Calculated properties

Calculations on orthorhombic MgGa4S7 [Pmn21] with r2SCAN + spin-orbit coupling yield a SOC-corrected r2SCAN band gap of 2.88 eV.
Calculations on monoclinic CsRbTl2Br4 [P2/m] with r2SCAN + spin-orbit coupling yield a SOC-corrected r2SCAN band gap of 3.22 eV.
With r2SCAN + spin-orbit coupling, we obtain for tetragonal FrTcF8 [P4/nmm] a SOC-corrected r2SCAN band gap of 1.23 eV.
With r2SCAN + spin-orbit coupling, we obtain for KP3O8 [P-3] a SOC-corrected r2SCAN band gap of 6.05 eV.
Calculations on cubic Y2Pd2O7 [Fd-3m] with r2SCAN + spin-orbit coupling yield a SOC-corrected r2SCAN band gap of 1.32 eV.
Calculations on CsCaCuH4 [P21/m] with r2SCAN + spin-orbit coupling yield a SOC-corrected r2SCAN band gap of 2.54 eV.
Calculations on monoclinic TlLaW2O8 [C2/m] with r2SCAN + spin-orbit coupling yield a SOC-corrected r2SCAN band gap of 3.23 eV.
With r2SCAN + spin-orbit coupling, we obtain for trigonal SrYInBr6 [P-31c] a SOC-corrected r2SCAN band gap of 3.20 eV.
With r2SCAN + spin-orbit coupling, we obtain for rhombohedral Sr2AuO2Cl [R-3m] a SOC-corrected r2SCAN band gap of 2.81 eV.
With r2SCAN + spin-orbit coupling, we obtain for triclinic C8H8BrNO [P-1] a SOC-corrected r2SCAN band gap of 3.31 eV.
With r2SCAN + spin-orbit coupling, we obtain for ZnHCl [P21/c] a SOC-corrected r2SCAN band gap of 4.22 eV.
With r2SCAN + spin-orbit coupling, we obtain for K3Lu(PO4)2 [P21/m] a SOC-corrected r2SCAN band gap of 6.01 eV.
With r2SCAN + spin-orbit coupling, we obtain for trigonal BaAcNpO6 [P-31c] a SOC-corrected r2SCAN band gap of 1.12 eV.
With r2SCAN + spin-orbit coupling, we obtain for tetragonal Rb2PaOCl5 [I4mm] a SOC-corrected r2SCAN band gap of 3.34 eV.
With r2SCAN + spin-orbit coupling, we obtain for monoclinic SrLaAuSe3 [P21/m] a SOC-corrected r2SCAN band gap of 0.43 eV.
With r2SCAN + spin-orbit coupling, we obtain for rhombohedral LaCuPBr [R-3m] a SOC-corrected r2SCAN band gap of 0.98 eV.